Σ11 (332)[1-10] symmetric tilt grain boundary in rock-salt ZrN / DFT (r2SCAN) (remark: a lower structure may exist) / radius of the largest interstitial hole, to the nearest nucleus 2.34 Å
isolated system of one neutral oxygen atom and one neutral antimony atom, lowest-energy state found, μ > 0 for Sb(δ+) polarity / scalar-relativistic r2SCAN / dipole moment function μ(R) at R = 1.1 Å -0.98 D / dipole moment function μ(R) at R = 1.2 Å -0.04 D / dipole moment function μ(R) at R = 1.3 Å 0.70 D / dipole moment function μ(R) at R = 1.4 Å 1.32 D / dipole moment function μ(R) at R = 1.5 Å 1.88 D / dipole moment function μ(R) at R = 1.6 Å 2.38 D
SrCu2Si2 [I4/mmm], averaged over orientations, single crystal with fully diffuse surfaces / RPBE + a Boltzmann size-effect model (remark: not checked against measurements; its bulk resistivity comes from a calculation that missed its lab check) / resistivity of a 5 nm wide square wire at 295 K 36.5 μΩ-cm / resistivity of a 10 nm wide square wire at 295 K 23.6 μΩ-cm / resistivity of a 20 nm wide square wire at 295 K 17.0 μΩ-cm / resistivity of a 50 nm wide square wire at 295 K 13.1 μΩ-cm
polar orthorhombic (Pca21) HfO2 with Co on 3.12% of the cation sites and compensating vacancies on 1.56% of the O sites, stress-free, one quasi-random Hf31CoO63 cell, uniform polarization reversal with the polar and spacer layers swapping roles / DFT (LDA) (remark: the same calculation in r2SCAN+rVV10 missed its lab check; another path to the same state is lower; real films switch at far lower fields) / forward-switching intrinsic Ec, from the steepest gradient of the energy–polarization path 22.8 MV/cm / intrinsic coercive field for backward switching, from the steepest slope of the energy path 20.0 MV/cm